Simulation summary

* tetragonal YGaAl2N4 (space group P-42m, no. 111): PET-MAD-S 1.6 (machine-learned potential) bulk modulus B 172 GPa
* trigonal YAgS2 (space group P3m1, no. 156): PBEsol+SOC calculated band gap 2.01 eV
* Cu3S2 (space group R32): PBEsol E_f -0.18 eV atom⁻¹
* cubic Nb2WAl (space group Fm-3m, no. 225): HSE06 E_f -0.08 eV atom⁻¹
* monoclinic Cu2CdSnSSe3 (space group Cm, no. 8): HSE06 E_f -0.51 eV atom⁻¹
* tetragonal YSc2InN (space group P4/mmm, no. 123), uniaxially strained by -0.75% along [110]: PET-OMAD-S (machine-learned potential) (remark: without LO-TO splitting) highest phonon wavenumber at q = 0 (without LO–TO splitting) 475 cm-1
* Co4NiAu (space group P4/mmm): r2SCAN-L magnetic moment 1.26 Bohr magnetons per atom
* HfZrRh2As2 (space group P-4m2): r2SCAN calculated band gap 1.16 eV